DFT results

monoclinic Al3Ga2 (space group C2/m), Zn-on-Ga substitution (ZnGa), 1 in 12; DFT-PBE; energy of substitution 0.07 eV
Bi2Sb2SeTe5 (space group C2/m); r²SCAN+D3(BJ); lattice parameter a 20.83 Å; unit cell dimension b 4.292 Å; c-axis length 7.437 Å; mass density 6.931 g/cm^3; mean NN distance 3.022 Å; β (conventional cell) 96.61 degrees